Calculated properties

With r2SCAN meta-GGA, we obtain for a neutral tantalum monovacancy (VTa) (site 3 of 3) in C6Ta5Zr in No. 10 (24-atom supercell) an electronic density of states near the Fermi level (within about 0.4 eV) of 0.240 states/eV per atom.
With r2SCAN+rVV10, we obtain for ruthenium substituting for aluminum (RuAl) in AgAlTe2 in No. 122 (substitution level 1/10) a computed largest Eg near the Fermi energy of 0.399 eV and a computed electronic gap between occupied and empty levels of 0.000 eV. Measurements on undoped AgAlTe2 (chalcopyrite, I-42d) find a band gap of 2.27 eV (300 K).
Calculations on copper substituting for cadmium (CuCd) (site 1 of 3) in Cd5S3Se2 in No. 5 (substitution level 1/15) with r2SCAN meta-GGA yield a substitution energy E_sub of 1.76 eV.
With HSE06 hybrid DFT, we obtain for Ni substituting for Ru (next to 7 Al, 6 Ru and 1 Ta) in TaRu6Al5 in C2/m (1 in 18) (remark: doubtful: it includes the strain energy of another functional's geometry) a substitution energy E_sub of -0.28 eV.
Calculations on sulfur substituting for phosphorus (SP) (site 2 of 3) in AsIn6P5 in No. 115 (substitution level 1/10) with HSE06 hybrid DFT (remark: doubtful: it includes the strain energy of another functional's geometry) yield a substitution energy E_sub of 0.48 eV.
With r2SCAN meta-GGA, we obtain for a (010)-oriented BrHOSr surface in No. 12 (film thickness 8.5 Å) a valence band maximum below the vacuum level of 6.13 eV.
With HSE06 hybrid DFT, we obtain for vanadium substituting for tantalum in CoSiTa in No. 216 (substitution level 1/8) (remark: doubtful: it includes the strain energy of another functional's geometry) a substitution energy E_sub of 0.49 eV.
With DFT-LDA, we obtain for AlGaHgSe2 in No. 12 a formation enthalpy of -0.45 eV per atom.
Calculations on BaPtZn in P63/mmc with MS-B86bl yield an electronic density of states near the Fermi level (within about 0.4 eV) of 0.423 states/eV per atom.
With r2SCAN+D3(BJ), we obtain for a neutral aluminum monovacancy (VAl) in AlPt2SrTi in No. 119 (25-atom supercell) an electronic density of states near the Fermi level (within about 0.4 eV) of 0.824 states/eV per atom.
Calculations on a (100)-oriented NiScSn surface in No. 62 (film thickness 9.9 Å) with HSE12 yield a workfunction of 4.40 eV.
With DFT (PBEsol), we obtain for a (100) film of Sc2ZrIn (about 13 Å thick ({110} on the underlying tetragonal axes), with Li for the outermost Sc) an average distance from each atom to its closest neighbor of 3.016 Å, a thickness between the outermost atoms of 11.30 Å and a nearest-neighbour separation between a substitutional atom and the host film of 3.045 Å.